First-principles data

According to HSE06 on r²SCAN geometries, a Ga atom (bonded to 4 O; 2.94 Å from the defect) at an O vacancy holding two H (charge +2; as one H on metal and a hydroxyl; the missing O was bonded to 2 Ga and 1 Zn; nearest metals Ga at 1.7 Å, Zn at 2.1 Å, Ga at 2.9 Å, Ga at 3.1 Å and Zn at 3.3 Å) in amorphous InGaZnO_x (In/Ga/Zn molar ratio 1/2/1) (remark: such values missed their lab check; a learned potential made the glass; includes a lasting rearrangement of the glass) has a C_Q(⁷¹Ga) of -17.2 MHz.
According to HSE06 on r²SCAN geometries, a Ga atom (bonded to 3 O; to 4 O without the defect; 1.77 Å from the defect) at an O vacancy (charge 0; the missing O was bonded to 3 Ga; nearest metals Ga at 1.5 Å, Ga at 1.8 Å, Ga at 2.4 Å, Zn at 3.2 Å and Ga at 3.5 Å) in a-GaZnO (Ga:Zn = 5:1) (remark: such values missed their lab check; a learned potential made the glass) has a C_Q(⁷¹Ga) of 16.7 MHz.